{"compound": "BCa₃N₃ (210)", "space_group": "P4/mmm", "system": "outermost layer half a layer of Ca₂N, subsurface CaBN₂", "method": "r2SCAN", "outward shift δz of outer Ca atoms with respect to mid-slab [Å]": 0.03, "outward shift δz of outer N atoms with respect to mid-slab [Å]": -0.13}
{"compound": "C14 MoBe2", "space_group": "P63/mmc", "system": "(10-10) surface, ending in half a plane of Be over 2 Be and Mo2Be", "method": "r2SCAN", "outward shift δz of outer Be atoms with respect to mid-slab [Å]": -0.17}
{"compound": "C₃N₂Zr₅ (10-11)", "space_group": "R-3m", "system": "outermost layer half a layer of Zr, subsurface N, Zr and C", "method": "r2SCAN", "outward shift δz of outer Zr atoms with respect to mid-slab [Å]": -0.12}
{"compound": "Fe3Pd2Pt", "space_group": "Cmmm", "system": "(010) surface, ending in FePd over FePt", "method": "r2SCAN", "outward shift δz of outer Fe atoms with respect to mid-slab [Å]": -0.15, "outward shift δz of outer Pd atoms with respect to mid-slab [Å]": 0.02}
{"compound": "CoFe (111)", "space_group": "Fd-3m", "system": "outermost layer Fe, subsurface Co", "method": "r2SCAN", "outward shift δz of outer Fe atoms with respect to mid-slab [Å]": -0.12}
{"compound": "TmCuSi", "space_group": "P63/mmc", "system": "(10-12) surface, ending in CuSi over 2 Tm", "method": "r2SCAN", "outward shift δz of outer Cu atoms with respect to mid-slab [Å]": -0.77, "outward shift δz of outer Si atoms with respect to mid-slab [Å]": -0.31}
{"compound": "rhodium(III) oxide(II)", "system": "(001) face, outermost layer half a layer of O, subsurface O and Rh", "method": "r2SCAN", "outward shift δz of outer O atoms with respect to mid-slab [Å]": -0.16}
{"compound": "YZnAsO", "space_group": "P4/nmm", "system": "(101) surface, ending in Y over ZnO", "method": "r2SCAN", "outward shift δz of outer Y atoms with respect to mid-slab [Å]": -0.25}
{"compound": "Mg2ZnO3", "space_group": "P-3m1", "system": "(10-10) surface, ending in O (out of MgO) over Mg (out of MgO) and ZnO", "method": "r2SCAN", "outward shift δz of outer O atoms with respect to mid-slab [Å]": -0.32}
{"compound": "B₄IrRu₄Y₂ (111)", "space_group": "Fmmm", "system": "outermost layer half a layer of Ru, subsurface Y", "method": "r2SCAN", "outward shift δz of outer Ru atoms with respect to mid-slab [Å]": -0.19}
{"compound": "BBa₃O₃P (11-24)", "space_group": "P6₃/mmc", "system": "outermost layer O, subsurface Ba", "method": "r2SCAN", "remark": "The ionisation energy lies outside the usual range, so it may be wrong", "outward shift δz of outer O atoms with respect to mid-slab [Å]": 0.04}
{"compound": "L12 titanium trialuminide (111)", "system": "outermost layer TiAl₃, subsurface TiAl₃", "method": "r2SCAN", "outward shift δz of outer Ti atoms with respect to mid-slab [Å]": -0.14, "outward shift δz of outer Al atoms with respect to mid-slab [Å]": 0.18}